Computed values

wurtzite GaN in P63mc, Ru on Ga's site, charge 0, spin 1/2, about Cs symmetry, nucleus: Ga with 4 N at 1.94 to 1.96 Å, 3.11 Å from the atom with the most spin, mean of 2 alike; HSE06 hybrid DFT (remark: the isotropic part lacks core polarization); isotropic ⁶⁹Ga hyperfine coupling a: -11.8 MHz; axial ⁶⁹Ga hyperfine coupling b (A∥ = a + 2b): 1.17 MHz